Task: estimate the the Bethe-Salpeter equation (on r²SCAN's bands, from HSE06's gap) result for Rb8WMo8Sb6TeO48 (space group C2) (gap: HSE06).
Answer: energy of the lowest optically active exciton (with Eg from HSE06) 1.14 eV

Task: estimate the the Bethe-Salpeter equation (on r²SCAN's bands, from HSE06's gap) result for hexagonal Tl3VO4 (thallium(I) orthovanadate) (space group P63) (gap: HSE06).
Answer: energy of the lowest optically active exciton (with Eg from HSE06) 3.07 eV